Calculated properties

KMg2InS4 (I-42m); r2SCAN; formation energy per atom -1.31 eV per atom
Sn3PbSrCs2 (Pmn21); r2SCAN; formation energy per atom -0.43 eV per atom